DFT results

compound	space group	case	functional	remark	net magnetic moment μ [Bohr magnetons per atom]	expt.
Zn3Mn	Pm-3m	-	LDA	not the ground state	0.43	-
Fe5Ni3	Cmmm	-2.4% biaxial strain in the (100) plane	LDA	-	0.98	unstrained Fe0.625Ni0.375 (alloy): saturation moment per atom 1.914 μB (2 K, mean moment, mainly fcc)